DFT results

compound	symmetry	case	expt.	functional	remark	result
zinc-blende GaAs	F-43m	interstitial As, net spin 0 μB at charge +1 and 1 μB at charge 0, in a metastable form at charge +1	-	DD-r2SCAN	-	donor level (+/0) above E$_{v}$ 0.30 eV; donor ionization energy (+/0) 1.04 eV
alpha-quartz SiO$_{2}$	P3$_{2}$21	sulfur incorporated on the oxygen sublattice paired with zirconium incorporated on the silicon sublattice (SO–ZrSi), lowest-energy configuration for each charge state	-	r²SCAN	not checked against measurements	double donor level (2+/+) above E$_{v}$ 0.57 eV
hafnon (HfSiO$_{4}$)	-	boron incorporated on the silicon sublattice paired with nitrogen incorporated on the oxygen sublattice (BSi–NO), lowest-energy configuration for each charge state	-	r²SCAN	the pair may not be bound; not checked against measurements	double acceptor level (-/2-) above E$_{v}$ 2.70 eV; pressure derivative of the (-1/-2) level position above the valence-band maximum 13 meV/GPa; pressure coefficient of E$_{C}$ − ε(-1/-2) 11 meV/GPa
excess Ni atom in non-crystalline LaAlO$_{3}$	-	energetically preferred site of each cell, arithmetic mean over cells	-	PBEsol on r2SCAN geometries	not checked against measurements; a learned potential made the glass; charge or spin leaves the guest in some cells	acceptor ionization energy (0/-) 3.61 eV
3C-SiC	-	vanadium incorporated on the silicon sublattice, lowest-energy configuration for each charge state	-	HSE06	not checked against measurements	donor level (+/0) above E$_{v}$ 1.18 eV; pressure derivative of the (+1/0) level position above the valence-band maximum 12 meV/GPa; pressure coefficient of E$_{C}$ − ε(+1/0) -15 meV/GPa
zinc-blende AlP	-	gold at an interstitial site (Au$_\text{i}$)	-	HSE06	a lower state may be missing; spin-orbit coupling matters here, and is left out; less sure for a partly filled d or f shell; a charge may not be stable; this method missed its lab check	donor level (+/0) above E$_{v}$ 2.08 eV; donor ionization energy (+/0) 0.20 eV; acceptor ionization energy (0/-) 2.16 eV; acceptor level (0/-) below E$_{c}$ 0.12 eV
β-Si$_{3}$N$_{4}$	-	technetium incorporated on the silicon sublattice (TcSi), μ$_{tot}$(q = -3) = 2 μB, μ$_{tot}$(q = -4) = 3 μB, q = -3 in a metastable atomic configuration	-	DD-r2SCAN	one charge is never the lowest (negative U); an unsure charge correction	transition level (3-/4-) above E$_{v}$ 4.08 eV; transition level (3-/4-) below E$_{c}$ 2.87 eV
rhombohedral LaAlO3	R-3c	Cu on Al's site, net spin 0 μB at charge +2 and 1 μB at charge +1	-	r²SCAN	the spin is unsure; one charge would lose its carrier to a band; this method missed its lab check	double donor level (2+/+) above E$_{v}$ -0.01 eV; double donor level (2+/+) below E$_{c}$ 4.40 eV
β-Ga$_{2}$O$_{3}$	-	tantalum incorporated on the gallium sublattice (TaGa), on Ga bonded to 6 O at 2.00 Å on average, magnetization 0 μB per cell at charge +2 and 1 μB per cell at charge +1	-	HSE06	-	double donor level (2+/+) above E$_{v}$ 3.86 eV; double donor level (2+/+) below E$_{c}$ 0.35 eV
monoclinic HfO$_{2}$	-	bromine incorporated on the oxygen sublattice (BrO), Wyckoff position 4e, coordinated by 3 Hf and 1 O at an average distance of 2.19 Å	-	r2SCAN with HSE06 band edges	an unsure finite-size correction; the host's gap may be too narrow; this method missed its lab check	transition level (3+/+) above E$_{v}$ 0.86 eV; transition level (3+/+) below E$_{c}$ 4.83 eV
AlN	-	phosphorus incorporated on the aluminum sublattice (PAl), net spin moment: 0 μB for charge 0, 1 μB for charge -1	-	HSE06	one charge is never the lowest (negative U)	acceptor ionization energy (0/-) 4.92 eV; acceptor level (0/-) below E$_{c}$ 0.68 eV
ceria (CeO2)	Fm-3m	Be on Ce's site	-	r2SCAN with HSE06 band edges	r2SCAN misplaces the host's 4f levels; the host's gap may be too narrow; the carriers probably lie mostly on the host's atoms	transition level (2+/2-) above E$_{v}$ 1.62 eV; transition level (2+/2-) below E$_{c}$ 2.01 eV
ordered Ga$_{0.875}$Al$_{0.125}$As	F$\bar{4}$3m	rhodium incorporated on the gallium sublattice (RhGa), atomically ordered alloy, substitution at the 4a Wyckoff site, 4 neighbouring As atoms, average site–As distance 2.46 Å	-	r2SCAN with HSE06 band edges	spin-orbit coupling matters here, and is left out; less sure for a partly filled d or f shell	donor level (+/0) above E$_{v}$ 0.61 eV; donor ionization energy (+/0) 0.87 eV; acceptor ionization energy (0/-) 0.86 eV; acceptor level (0/-) below E$_{c}$ 0.62 eV
diamond cubic Si	Fd-3m	C on Si's site next to Pt on Si's site, net spin 0 μB at charge 0 and 1 μB at charge -1	-	r²SCAN	this method missed its lab check	acceptor ionization energy (0/-) 0.73 eV; acceptor level (0/-) below E$_{c}$ 0.05 eV
2H-MoSe2	P63/mmc	Rh on Mo's site	-	DD-RSH-CAM	less sure for a partly filled d or f shell	donor level (+/0) above E$_{v}$ 0.36 eV; donor ionization energy (+/0) 1.03 eV; acceptor ionization energy (0/-) 0.91 eV; acceptor level (0/-) below E$_{c}$ 0.48 eV
GaN	-	sulfur incorporated on the nitrogen sublattice paired with hydrogen at an interstitial site (S$_\text{N}$–H$_\text{i}$), μ$_{tot}$(q = +1) = 1 μB, μ$_{tot}$(q = 0) = 0 μB, q = +1 in a metastable atomic configuration	-	DD-r2SCAN	one charge is never the lowest (negative U); the pair isn't bound at some charges	donor level (+/0) above E$_{v}$ 1.50 eV; donor ionization energy (+/0) 2.19 eV
ordered Mg$_{0.5}$Zn$_{0.5}$O	Pmc2$_{1}$	aluminum at an interstitial site (Al$_\text{i}$), atomically ordered alloy	-	r2SCAN with HSE06 band edges	a lower state may be missing; an unsure finite-size correction; the host's gap may be too narrow; the carriers probably lie mostly on the host's atoms	transition level (3+/+) above E$_{v}$ 3.09 eV; transition level (3+/+) below E$_{c}$ 0.78 eV
Ga3AlP4	P-43m	interstitial Pt, an ordered alloy	-	DD-RSH-CAM	a lower state may be missing; spin-orbit coupling matters here, and is left out; less sure for a partly filled d or f shell; this method missed its lab check	donor level (+/0) above E$_{v}$ 0.51 eV; donor ionization energy (+/0) 1.86 eV
cubic Sc$_{2}$O$_{3}$	Ia$\bar{3}$	rhodium incorporated on the scandium sublattice (RhSc), lattice site of multiplicity 8 and Wyckoff letter a, bonded to 6 O, bond lengths averaging 2.12 Å	-	DD-RSH-CAM	less sure for a partly filled d or f shell; the host's gap may be too wide	double donor level (2+/+) above E$_{v}$ 1.24 eV; double donor level (2+/+) below E$_{c}$ 6.04 eV; donor level (+/0) above E$_{v}$ 2.25 eV; donor ionization energy (+/0) 5.02 eV; acceptor ionization energy (0/-) 4.71 eV; acceptor level (0/-) below E$_{c}$ 2.57 eV
3R-MoS2	R3m	Sc on Mo's site	-	DD-RSH-CAM + a hydrogenic model with r2SCAN's band mass	less sure for a partly filled d or f shell; this method missed its lab check	acceptor ionization energy (0/-) 0.08 eV; acceptor level (0/-) below E$_{c}$ 1.24 eV
InAl3As4	P-43m	Sr on Al's site, an ordered alloy	-	HSE06	not checked against measurements	acceptor ionization energy (0/-) 0.46 eV; acceptor level (0/-) below E$_{c}$ 1.69 eV
interstitial Ta solute atom in hydrogen-containing amorphous silicon nitride (SiN:H, 20% H)	-	energetically preferred site of each cell, arithmetic mean over cells	-	PBEsol on r2SCAN geometries	not checked against measurements; the glass is a bond-switching model; this method may prefer other sites	transition level (3+/+) above E$_{v}$ 0.43 eV
ZnSe	-	titanium incorporated on the zinc sublattice (TiZn), net spin moment: 1 μB for charge +1, 2 μB for charge 0	ZnSe (F-43m): defect level above the valence band 1.75 eV (for Ti, donor (0/+), substitutional on cation site)	HSE06	-	donor level (+/0) above E$_{v}$ 1.37 eV; donor ionization energy (+/0) 1.05 eV
ordered Hf$_{0.5}$Zr$_{0.5}$O$_{2}$	Pc	tungsten incorporated on the hafnium sublattice paired with hydrogen at an interstitial site (W$_\text{Hf}$–H$_\text{i}$), μ$_{tot}$(q = -2) = 1 μB, μ$_{tot}$(q = -3) = 0 μB, q = -3 in a metastable atomic configuration	-	HISS	this method missed its lab check	triple acceptor level (2-/3-) above E$_{v}$ 6.08 eV; triple acceptor level (2-/3-) below E$_{c}$ 0.41 eV